optB88-vdW//rev-vdW-DF2 run on CH3CH(CH3)N* → CH3C(CH3)N* + H* on Al/Cu-terminated η2-CuAl(001) (axes b < c < a) (remark: not checked against measurements) finished: reaction energy relative to isolated adsorbed species, without coadsorbate interactions = -0.31 eV
ωB97X-D3(BJ) run on transition state of the gas-phase oxidative addition Rh(Me-amd)(CO) + CH3CH2I → Rh(Me-amd)(C2H5)I(CO), singlet path; Me-amd: N,N'-dimethylacetamidinate finished: unsigned imaginary frequency νi = 290 1/cm, Hirshfeld fragment charge (first reactant) = -0.06 e
r2SCAN meta-GGA run on InP (F-43m), Te on P's site at the P core of the 90° Shockley partial, Burgers vector 1/6⟨112⟩, line along ⟨110⟩, glide plane (111), core structure: glide set, with the double-period reconstruction, one defect per 16.7 Å of line finished: distance between Te and its closest neighboring atom at the core, charge +1 = 2.88 Å, Löwdin charge on Te at the dislocation core in charge state +1 = 0.04 e, distance from the dislocation core center to the most stable site, q = +1 = 3.4 Å, excess Voronoi cell volume in the defect-free core at its preferred segregation site (charge state +1) = 5.4 %
LDA on r2SCAN+rVV10 geometries run on La substituting for Hf at the 180° domain wall on (010) in ferroelectric orthorhombic (Pca2_1) HfO2, with the tetragonal pattern reversed and the polar layers in register, which is locally Pbca, at -2% biaxial strain across the polar axis, charge -1, defect at (0, 0, 0) of the non-polar parent's cell, one defect per 52 Å² of wall, wall moving with oxygen crossing the cation plane (remark: not checked against measurements) finished: Eb of the pristine domain wall (same wall area) = 0.775 eV
transition-state theory on RPBE//r2SCAN+rVV10 run on α-cristobalite SiO2(101) with 4.9 single Si-OH groups per nm², reaction O-AlMeCl* + O3 → O-AlCl(CH2-OOOH)* (oxidant's insertion; following O-H* + AlMe2Cl → O-AlMeCl* + CH4; the grafted Al is bonded to one O and one OH of the surface), 1.63 nm² cell (remark: not checked against measurements; one determinant describes ozone poorly; the saddle may be that of another motion) finished: log10 of the reaction rate per free site in s⁻¹ from the gas at 1 Torr and 100 °C = -8.0, log10 of the reaction rate per free site in s⁻¹ from the gas at 1 Torr and 200 °C = -5.9, log10 of the reaction rate per free site in s⁻¹ from the gas at 1 Torr and 300 °C = -4.5, log10 of the reaction rate per free site in s⁻¹ from the gas at 1 Torr and 400 °C = -3.4
HSE06 on r2SCAN geometries run on a-InGaZnO4 (low density, 4.75 g/cc), In atom (neighbours O at 2.05, 2.08, 2.09 and 2.13 Å; H at 2.33 Å; nearest metal Ga at 3.08 Å; 2.27 Å from the defect) at an O vacancy holding one H (charge 0; as H on metal; the missing O was bonded to 2 In and 1 Ga; nearest metals Ga at 1.8 Å, In at 2.3 Å, Zn at 2.9 Å, In at 3.0 Å and Ga at 3.1 Å) (remark: a learned potential made the glass; this form is never the stable one in HSE06) finished: s-orbital spin population in the atom's PAW sphere = 0.003 electrons, atomic p spin population (PAW sphere) = 0.001 electrons, d contribution to the atomic spin moment inside the PAW sphere = 0.000 electrons
DFT (PBEsol) run on lone Fe adatom at a square-microfaceted A step on Ru(0001) finished: energy at the lower step edge relative to the terrace = -1.014 eV
LAK on r2SCAN geometries run on amorphous 3:2:1 indium-gallium-zinc oxide, O atom (bonded to 1 In, 1 Ga and 1 Zn; 3.78 Å from the defect) at an O vacancy (charge 0; the missing O was bonded to 1 In, 1 Ga and 1 Zn; nearest metals Zn at 1.6 Å, Ga at 1.6 Å, In at 2.2 Å, Ga at 3.2 Å and Ga at 3.7 Å) (remark: such values missed their lab check; a learned potential made the glass) finished: oxygen-17 quadrupolar coupling C_Q = 4.48 MHz